DFT results

SnSi$_{11}$ (#157), neutral O$_{i}$ center, supercell of 36 atoms, under silicon-rich conditions
functional: r²SCAN
remark: doubtful: it includes the strain energy of another functional's geometry
formation energy E$_f$: -2.90 eV

TaNb$_4$VN$_6$ (#146), neutral vanadium-on-Ta antisite, 48-atom supercell, elemental reference states
functional: r²SCAN
formation energy E$_f$: 0.35 eV

Ti$_2$Sn$_2$S$_5$Se$_3$ (#8), neutral V$_{S}$ center (site 3 of 4), 24-atom supercell, elemental reference states
functional: HSE
remark: doubtful: it includes the strain energy of another functional's geometry
formation energy E$_f$: 1.04 eV

Ga4TeSeS2, neutral S-on-Se antisite in a sheet, 32-atom cell, from the pure elements
functional: MACE-MPA-0+D3(BJ) (machine-learned potential)
formation energy E$_f$: -0.24 eV